{"compound": "Ti2Ni2AlBi", "space_group": "No. 122", "method": "r2SCAN", "G_VRH [GPa]": 73.54, "Hill-averaged Young's modulus [GPa]": 185.1, "elastic stiffness c11 [GPa]": 233.0, "elastic stiffness c12 [GPa]": 79.21, "elastic stiffness c13 [GPa]": 74.91}
{"compound": "Ga2Al2NP3", "space_group": "No. 8", "method": "PBEsol", "G_VRH [GPa]": 56.66, "Hill-averaged Young's modulus [GPa]": 143.3, "Hill-averaged Poisson ratio": 0.264, "theoretical Vickers hardness (H_v, empirical model) [GPa]": 8.556, "isotropic aggregate V_P [km/s]": 7.026}
{"compound": "K4H3F", "space_group": "I4/mmm", "method": "SevenNet-0+D3(BJ) (machine-learned potential)", "G_VRH [GPa]": 12.60, "Hill-averaged Young's modulus [GPa]": 32.55, "elastic stiffness c11 [GPa]": 48.93, "elastic stiffness c12 [GPa]": 14.71, "elastic stiffness c13 [GPa]": 14.64, "elastic stiffness c33 [GPa]": 48.59}
{"compound": "CoCu", "space_group": "P4/nmm", "method": "MACE-MPA-0 (machine-learned potential)", "G_VRH [GPa]": 65.96, "Hill-averaged Young's modulus [GPa]": 171.4, "elastic stiffness c11 [GPa]": 194.2, "elastic stiffness c12 [GPa]": 117.5, "elastic stiffness c13 [GPa]": 118.7, "elastic stiffness c33 [GPa]": 183.4}
{"compound": "Cd2Hg3Se2TeS2", "space_group": "No. 6", "method": "Stillinger-Weber (force field)", "G_VRH [GPa]": 23.06, "Hill-averaged Young's modulus [GPa]": 60.61, "max. Γ phonon freq. (computed cell) [cm^-1]": 360.1, "ΔE_mix vs. R3m Cd2Hg3Se2Te3 and R3m Cd2Hg3Se2S3 [meV atom⁻¹]": 14.08, "Hill-averaged Poisson ratio": 0.314, "isotropic aggregate V_P [km/s]": 3.479}
{"compound": "delafossite CuInO2", "space_group": "R-3m", "method": "MACE-MPA-0 (machine-learned potential)", "G_VRH [GPa]": 32.07, "Hill-averaged Young's modulus [GPa]": 87.60, "elastic stiffness c11 [GPa]": 145.7, "elastic stiffness c12 [GPa]": 64.56, "elastic stiffness c13 [GPa]": 83.16, "elastic stiffness c33 [GPa]": 279.5}
{"compound": "TiTaMoCo", "space_group": "No. 216", "method": "EAM (force field)", "G_VRH [GPa]": 49.48, "Hill-averaged Young's modulus [GPa]": 134.7, "elastic stiffness c11 [GPa]": 190.6, "elastic stiffness c12 [GPa]": 147.2, "elastic stiffness c44 [GPa]": 85.03, "Hill-averaged Poisson ratio": 0.361}
{"compound": "Si7C4Ge3", "space_group": "No. 146", "method": "GFN1-xTB (tight binding)", "G_VRH [GPa]": 76.14, "Hill-averaged Young's modulus [GPa]": 191.0, "elastic stiffness c11 [GPa]": 243.6, "elastic stiffness c12 [GPa]": 80.32}
{"compound": "Pd5Ag7", "space_group": "No. 12", "method": "EAM (force field)", "G_VRH [GPa]": 37.77, "Hill-averaged Young's modulus [GPa]": 103.2, "Hill-averaged Poisson ratio": 0.366, "isotropic aggregate V_P [km/s]": 4.005, "isotropic aggregate V_S [km/s]": 1.840, "Debye characteristic temperature from elastic data [K]": 245.2}
{"compound": "Mn2Zr2CGe2", "space_group": "No. 139", "method": "MACE-MPA-0 (machine-learned potential)", "G_VRH [GPa]": 81.02, "Hill-averaged Young's modulus [GPa]": 199.6, "elastic stiffness c11 [GPa]": 215.2, "elastic stiffness c12 [GPa]": 90.24, "elastic stiffness c13 [GPa]": 51.09, "elastic stiffness c33 [GPa]": 305.4}
{"compound": "Au2ZnSiSe4", "space_group": "Pmn21", "method": "PET-OMat-S+D3(BJ) (machine-learned potential)", "G_VRH [GPa]": 13.51, "Hill-averaged Young's modulus [GPa]": 36.36, "max. Γ phonon freq. (computed cell) [cm^-1]": 420.1, "Hill-averaged Poisson ratio": 0.346, "isotropic aggregate V_P [km/s]": 2.834, "isotropic aggregate V_S [km/s]": 1.377}
{"compound": "Mg2Pt2ZnIn", "space_group": "No. 115", "method": "SevenNet-l3i5 (machine-learned potential)", "G_VRH [GPa]": 4.93, "Hill-averaged Young's modulus [GPa]": 14.49, "ΔE_mix vs. F-43m MgPtIn and F-43m MgPtZn [meV atom⁻¹]": 11.81, "Hill-averaged Poisson ratio": 0.470}